Simulation summary

According to harmonic transition-state theory on r²SCAN+rVV10//rev-vdW-DF2, the reaction Ru(Me-amd)2(CO)2* → Ru(Me-amd)(CO)2* + Me-amd* on Ru(0001) precovered with 5.7 NH per nm² (1.59 nm² cell, Me-amd: N,N'-dimethylacetamidinate) (remark: the same calculation in rev-vdW-DF2 missed its lab check on clean surfaces' barriers; may be too fast, as any rise to the separated fragments isn't counted) has a log10 k_fwd (s⁻¹) at 200 °C of 6.2, a log10 k_fwd (s⁻¹) at 300 °C of 7.5, a log10 k_fwd (s⁻¹) at 400 °C of 8.4 and a common logarithm of the reaction probability per surface collision from the gas phase at 300 °C, layer blocking not included of 0.0.

At the harmonic transition-state theory on RPBE//rev-vdW-DF2 level, H2* dissociation to 2 H* on the Ir(211) surface covered with 2.2 EtCp per nm² (supercell area of 1.82 nm²) (remark: the saddle is mainly another motion than the bond's breaking) shows a log10 k_fwd (s⁻¹) at 200 °C of 8.8, a log10 k_fwd (s⁻¹) at 300 °C of 9.2, a log10 k_fwd (s⁻¹) at 400 °C of 9.5 and a log10 of the reverse rate constant in s⁻¹ at 300 °C, per site at unit coverages of 2.6.

According to harmonic transition-state theory on RPBE//rev-vdW-DF2, H2O* + Cl* → HCl* + OH* on Mo(321) (7.2 Cl/nm² precoverage) (supercell area of 1.11 nm²) has a log10 of the forward reaction rate per site in s⁻¹ at unit coverages and 200 °C of 4.4, a log10 of the forward reaction rate per site in s⁻¹ at unit coverages and 300 °C of 5.8, a log10 of the forward reaction rate per site in s⁻¹ at unit coverages and 400 °C of 6.8 and a log10 of the reverse rate constant in s⁻¹ at 300 °C, per site at unit coverages of 7.2.

At the harmonic transition-state theory on optB88-vdW//rev-vdW-DF2 level, cyclo[C(CHC)CH(O)CHCHCH]* + O* → cyclo[C(CHC)CH(O)CHCCH]* + OH* on Rh(100) (remark: the same calculation in rev-vdW-DF2 missed its lab check on barriers) shows a log10 of the forward reaction rate per site in s⁻¹ at unit coverages and 200 °C of -1.5, a log10 of the forward reaction rate per site in s⁻¹ at unit coverages and 300 °C of 0.9, a log10 of the forward reaction rate per site in s⁻¹ at unit coverages and 400 °C of 2.7 and a log10 of the reverse rate constant in s⁻¹ at 300 °C, per site at unit coverages of 5.4.